Simulation summary

At the MS0 level, the (101) surface of Ta4Rh5In (P4/mmm) (8.5 Å film) shows an E_vac − EF of 4.13 eV.
At the DFT (PBEsol) level, the (100) surface of BeCdSe2 (Pna21) (10.1 Å film) shows an electron affinity (EA) of 3.88 eV.
According to HLE16, the ZnO(001) surface (Pnma, #62) (thickness t = 7.8 Å) has an electron affinity (EA) of 3.52 eV. Experimentally, ZnO (wurtzite, P63mc) has an electron affinity of 4.57 eV (298 K).
According to HSE06 hybrid DFT, TaPt14Cu (P4/mmm, #123) has a bulk elastic modulus of 266 GPa.
According to r2SCAN meta-GGA, a neutral vacancy on the Au sublattice in NaAuS (P6_3/mmc, #194) (24 atoms per supercell, pure elements as reference) (remark: doubtful: the cell's symmetry or starting geometry may have kept it from a lower structure) has a formation enthalpy of -0.37 eV.
At the HISS level, the YZnNiGe2(100) surface (I-4m2, #119) (thickness t = 4.0 Å) shows a calculated band gap of 0.00 eV.
According to rev-vdW-DF2, a neutral native Ba interstitial in BaNbAs (P4/nmm, #129) (supercell size: 48 atoms) has a DOS near EF (about ±0.4 eV) of 0.496 states/eV per atom.
At the optB86b-vdW level, CaAlSiO4F (C2/c, #15) shows an electron effective mass m* of 0.49 m₀.
At the TM level, an Ag substitutional on Ta (11-fold site) in Ta5Si3 (Fmmm, #69) (1 out of 20) shows a DOS near EF (about ±0.4 eV) of 0.343 states/eV per atom.
According to rVV10, a sheet of Hf2S3Se (Pm) (4 layers) has a cleavage energy Ecl of 0.39 J m⁻².
At the HSE06+D3(BJ) level, a P substitutional on S in Ag2Bi2O2SSe (P4mm, #99) (1 out of 4) (remark: doubtful) shows a total spin magnetic moment of the cell of 1 μ_B.
According to DFT-LDA, Ga4Al3N3P4 (Cm) has a calculated electronic gap between occupied and empty levels of 0.000 eV.
According to HISS, the Ti3SiC(001) surface (Pnma, #62) (thickness t = 5.9 Å) has an E_vac − EF of 4.14 eV.
At the r2SCAN meta-GGA level, MgZn4S4Se (Imm2) shows an electron effective mass m* of 0.20 m₀.
At the TASK level, the (10-10) surface of BaZrNb2O8 (P-3m1) (5.1 Å film) shows an IP of 6.09 eV.
According to HISS, the Rb2PdN2O4Cl2(001) surface (Cmce, #64) (thickness t = 11.6 Å) has an electron affinity (EA) of 3.30 eV.
According to r²SCAN+D3(BJ), a nanosheet of InGaSSe2 (R3m, #160) (thickness of 3 layers) has a cleavage energy Ecl of 0.43 J m⁻².
According to DFT (PBEsol), Zr3SnSi (Cmmm, #65) has a ΔEf of -0.76 eV per atom.
At the r²SCAN+rVV10 level, an As substitutional on vanadium in wakefieldite (YVO4) (1 out of 8) shows a ΔE_sub of 3.96 eV.
At the rVV10 level, NbS2 (P-6m2) shows a DOS near EF (about ±0.4 eV) of 0.738 states/eV per atom.
At the r²SCAN+rVV10 level, a Pb substitutional on As in MnPd5As (P4/mmm, #123) (1 out of 4) shows a DOS near EF (about ±0.4 eV) of 0.351 states/eV per atom, a spin polarization around the Fermi energy of 18.36 %, a total spin magnetic moment of the cell of 18.03 μ_B and a largest single-site spin moment (m_max) of 4.301 μ_B.
According to DFT (PBEsol), the (11-20) surface of CoAl3 (P-3m1) (8.4 Å film) has a DOS near EF (about ±0.2 eV) of 0.691 states/eV per atom, a spin polarization around the Fermi energy of -19.63 % and a largest single-site spin moment (m_max) of 0.705 μ_B.
According to HSE06 hybrid DFT, a neutral vacancy on the Pb sublattice (next to 1 S and 5 Se) in Pb5SSe3Te (I4mm, #107) (30 atoms per supercell, pure elements as reference) (remark: doubtful: it includes the strain energy of another functional's geometry) has a formation enthalpy of 2.66 eV.
At the DFT (PBEsol) level, a Cd substitutional on Sn in ScAgSn (P6_3mc, #186) (1 out of 12) shows a DOS near EF (about ±0.4 eV) of 0.380 states/eV per atom.